Simulation summary

compound  symmetry  case  method  remark  formation energy [eV]
BaVSnF6  P1  neutral Sn interstitial, 27-atom cell, from the pure elements  GGA-PBEsol  -  2.96
ordered Ga0.625Al0.375As0.75Sb0.25  Pm  neutral As vacancy defect (site 6 of 6), 32-atom host supercell, chemical potentials taken from the elemental phases  GGA-PBEsol  -  3.10
IrCu2Al9  P4/mmm  neutral Al on the Cu site, 48-atom host supercell, chemical potentials taken from the elemental phases  r2SCAN+SOC  doubtful: it includes the strain energy of another functional's geometry  0.18
Sc6PtP2Se3  P-1  neutral Se vacancy defect (site 2 of 2), 36-atom host supercell, chemical potentials taken from the elemental phases  r²SCAN  -  4.49